Calculated properties

According to r2SCAN+rVV10, C$_4$H$_{14}$MnN$_8$O$_6$ (space group P$\bar{1}$, triclinic) has a K$_0$ of 24 GPa.
According to r2SCAN+rVV10, ScGeTe$_4$ (space group Cmc2$_1$, orthorhombic) has a K$_0$ of 26 GPa.
According to DFT (r2SCAN), Ba(NH$_3$)(BH$_4$)$_2$ (space group Pnma, orthorhombic) has a K$_0$ of 17 GPa.
According to DFT (r2SCAN), Ge2Sb2TaZr (space group P4mm) has a K$_0$ of 120 GPa.